Calculations on Ti incorporated on the Ta sublattice in tetragonal VTaC<sub>2</sub> (space group P4/mmm, tetragonal) (1 in every 8 substituted) with DFT (PBE) yield a N(E) within ~0.4 eV of E<sub>F</sub> of 0.481 states/eV per atom.
With DFT (r2SCAN), we obtain for a neutral vacancy on the W sublattice (14-fold site) in orthorhombic Nb<sub>2</sub>W<sub>3</sub> (space group Fmmm, orthorhombic) (calculated in a cell of 35 atoms) a N(E) within ~0.4 eV of E<sub>F</sub> of 0.620 states/eV per atom.